First-principles data

Compound, Space group, Theory, E_form [eV per atom], experiment
LaGaGe₂, No. 164, r2SCAN meta-GGA, -0.58, -
Na₂Sn₃Te₆, No. 12, r2SCAN+rVV10, -0.46, -
TiTaSb, I4/mmm, r2SCAN meta-GGA, -0.39, -
LiCa₂Si₃, No. 58, r2SCAN meta-GGA, -0.52, -
LuCr₄Cm₃O₁₂, No. 6, r2SCAN+U, -3.09, -
TaNb₂VN, No. 123, r2SCAN meta-GGA, -0.61, -
K₃TmSb₂O₆, No. 164, r2SCAN meta-GGA, -2.21, -
Sr₄MgRu₃O₁₂, No. 229, r2SCAN meta-GGA, -2.23, -
LaCr₃Ti₄O₁₂, No. 204, r2SCAN+U, -2.96, -
Y₃Mg₃IrCuAu, No. 174, r2SCAN meta-GGA, -0.57, -
LaSnGe, No. 63, r2SCAN meta-GGA, -0.66, -
BaNi₂P₂, No. 70, r2SCAN meta-GGA, -0.86, -
Ba5Pt2Au2, Cmce, r2SCAN meta-GGA, -0.78, -
CsBaInF6, Imma, r2SCAN meta-GGA, -3.32, -
Ba₂Rh₅Sb₄, No. 69, r2SCAN meta-GGA, -0.65, -
MgPd₁₄In, No. 123, r2SCAN meta-GGA, -0.25, -
TlBBr₃, No. 14, r2SCAN+rVV10, -0.70, -
CrFe5Al6, Cmmm, r2SCAN meta-GGA, -0.21, -
W₃GaAl₃Ge₂, No. 5, r2SCAN meta-GGA, -0.07, -
ZnCrPuO₆, No. 163, r2SCAN+U, -2.09, -
Co₂MnSe₄, No. 12, r2SCAN meta-GGA, -0.47, -
Cu₆InSn, No. 25, r2SCAN meta-GGA, 0.01, -
ZrTeSeS, No. 11, r2SCAN+rVV10, -1.21, -
Cu6TaVTe8, P-4m2, r2SCAN+rVV10, -0.29, -
HgBr, I4/mmm, r2SCAN+rVV10, -0.49, formation enthalpy = -49.42 kcal/mol for Hg2Br2 (298 K)
Hf4Bi2AsP, P-3m1, r2SCAN meta-GGA, -0.82, -
CmAsO₄, No. 88, r2SCAN meta-GGA, -2.49, -
ZrTi₃Cu₂, No. 99, r2SCAN meta-GGA, -0.10, -
PdAu, No. 10, r2SCAN meta-GGA, -0.09, -
Cs₃As₅O₉, No. 157, r2SCAN meta-GGA, -1.54, -
Y₃ZrPd₁₂, No. 123, r2SCAN meta-GGA, -0.88, -
Li₃(NH)(NH₂), No. 6, r2SCAN meta-GGA, -0.55, -